Computed values

With DFT (r2SCAN), we obtain for a zirconium–sulfur defect pair (ZrSi–SO) in α-quartz silica in P3₂21, trigonal (q = +2) (remark: such values missed their lab check) an initial-state O 1s binding-energy shift from the perfect crystal (one atom 3.5 Å from the defect's centre) of 3.11 eV, an initial-state O 1s binding-energy shift from the perfect crystal (one atom 3.6 Å from the defect's centre) of 1.49 eV, an initial-state O 1s binding-energy shift from the perfect crystal (one atom 3.7 Å from the defect's centre) of 1.27 eV, an initial-state O 1s binding-energy shift from the perfect crystal (one atom 3.9 Å from the defect's centre) of 1.57 eV, an initial-state O 1s binding-energy shift from the perfect crystal (one atom 4.0 Å from the defect's centre) of 3.02 eV and an initial-state O 1s binding-energy shift from the perfect crystal (one atom 4.1 Å from the defect's centre, the lower in value of 2 sorts there) of 1.02 eV.

With DFT (r2SCAN), we obtain for La on Hf's site next to N on O's site in HfZrO4 in Pc (polar orthorhombic phase, Hf and Zr in alternate (001) planes, charge 0, on the O site with 2 Hf at 2.12 to 2.24 Å and 2 Zr at 2.15 to 2.26 Å) (remark: such values missed their lab check) an initial-state O 1s binding-energy shift from the perfect crystal (one atom 3.1 Å from the defect's centre, the lower in value of 2 sorts there) of -0.28 eV, an initial-state O 1s binding-energy shift from the perfect crystal (one atom 3.1 Å from the defect's centre, the higher in value of 2 sorts there) of -0.08 eV, an initial-state O 1s binding-energy shift from the perfect crystal (one atom 3.2 Å from the defect's centre) of -0.17 eV, an initial-state O 1s binding-energy shift from the perfect crystal (one atom 3.3 Å from the defect's centre) of 0.00 eV, an initial-state O 1s binding-energy shift from the perfect crystal (one atom 3.6 Å from the defect's centre) of -0.17 eV and an initial-state O 1s binding-energy shift from the perfect crystal (one atom 5.4 Å from the defect's centre) of 0.25 eV.

Calculations on a sulfur–calcium defect pair (SO–CaHf) in m-hafnium oxide (q = 0, 3-fold coordinated O site, host O–Hf bond lengths 2.04–2.14 Å) with DFT (r2SCAN) (remark: such values missed their lab check) yield an initial-state O 1s binding-energy shift from the perfect crystal (one atom 1.8 Å from the defect's centre) of 1.80 eV, an initial-state O 1s binding-energy shift from the perfect crystal (one atom 2.3 Å from the defect's centre, the lower in value of 2 sorts there) of -0.37 eV, an initial-state O 1s binding-energy shift from the perfect crystal (one atom 2.3 Å from the defect's centre, the higher in value of 2 sorts there) of -0.21 eV, an initial-state O 1s binding-energy shift from the perfect crystal (one atom 3.0 Å from the defect's centre) of -0.26 eV, an initial-state O 1s binding-energy shift from the perfect crystal (one atom 3.2 Å from the defect's centre, the lower in value of 2 sorts there) of -0.16 eV and an initial-state O 1s binding-energy shift from the perfect crystal (one atom 3.2 Å from the defect's centre, the higher in value of 2 sorts there) of 0.15 eV.

With DFT (r2SCAN), we obtain for interstitial Ir in alpha-Al2O3 in R-3c (charge +1) (remark: such values missed their lab check) an initial-state O 1s binding-energy shift from the perfect crystal (one atom 3.0 Å from the defect's centre) of 0.47 eV, an initial-state O 1s binding-energy shift from the perfect crystal (mean over 2 atoms 3.6 Å from the defect's centre) of 0.74 eV and an initial-state O 1s binding-energy shift from the perfect crystal (one atom 3.8 Å from the defect's centre) of 0.65 eV.

Calculations on F on O's site next to In on Ga's site in beta-Ga2O3 in C2/m (charge +1, on the Ga site with 6 O at 1.94 to 2.07 Å and the O site with 3 Ga at 1.84 to 1.94 Å) with DFT (r2SCAN) (remark: such values missed their lab check) yield an initial-state O 1s binding-energy shift from the perfect crystal (one atom 3.2 Å from the defect's centre) of 0.34 eV, an initial-state O 1s binding-energy shift from the perfect crystal (one atom 3.3 Å from the defect's centre) of 0.32 eV, an initial-state O 1s binding-energy shift from the perfect crystal (one atom 3.7 Å from the defect's centre) of 0.55 eV, an initial-state O 1s binding-energy shift from the perfect crystal (one atom 3.8 Å from the defect's centre, the lower in value of 2 sorts there) of 0.29 eV, an initial-state O 1s binding-energy shift from the perfect crystal (one atom 3.8 Å from the defect's centre, the higher in value of 2 sorts there) of 0.40 eV and an initial-state O 1s binding-energy shift from the perfect crystal (one atom 3.9 Å from the defect's centre) of 0.51 eV.

With DFT (r2SCAN), we obtain for a vacancy–gallium defect pair (VO–GaTi) in rutile titanium dioxide (q = +1) (remark: such values missed their lab check) an initial-state O 1s binding-energy shift from the perfect crystal (one atom 1.9 Å from the defect's centre) of 0.10 eV, an initial-state O 1s binding-energy shift from the perfect crystal (mean over 2 atoms 2.1 Å from the defect's centre) of 0.01 eV, an initial-state O 1s binding-energy shift from the perfect crystal (one atom 2.3 Å from the defect's centre) of -0.03 eV, an initial-state O 1s binding-energy shift from the perfect crystal (mean over 4 atoms 3.0 Å from the defect's centre, the lower in value of 2 sorts there) of -0.01 eV, an initial-state O 1s binding-energy shift from the perfect crystal (one atom 3.0 Å from the defect's centre, the higher in value of 2 sorts there) of 0.02 eV and an initial-state O 1s binding-energy shift from the perfect crystal (mean over 2 atoms 3.7 Å from the defect's centre) of 0.02 eV.

Calculations on Ge on Zr's site next to Ge on Zr's site in monoclinic ZrO2 in P21/c (charge 0) with DFT (r2SCAN) (remark: such values missed their lab check) yield an initial-state O 1s binding-energy shift from the perfect crystal (one atom 1.2 Å from the defect's centre) of 0.00 eV, an initial-state O 1s binding-energy shift from the perfect crystal (one atom 2.0 Å from the defect's centre) of 0.21 eV, an initial-state O 1s binding-energy shift from the perfect crystal (one atom 2.1 Å from the defect's centre) of 0.30 eV, an initial-state O 1s binding-energy shift from the perfect crystal (one atom 2.3 Å from the defect's centre) of 0.24 eV, an initial-state O 1s binding-energy shift from the perfect crystal (one atom 2.7 Å from the defect's centre) of 0.22 eV and an initial-state O 1s binding-energy shift from the perfect crystal (one atom 2.8 Å from the defect's centre) of 0.25 eV.